vdW-DF3-opt2 predicts that the MoZrN2 (010) surface (space group Pnma, No. 62) (film thickness 7.6 Å) (remark: doubtful: it includes the strain energy of another functional's geometry) has a surface energy per unit area of 2.6 J/m².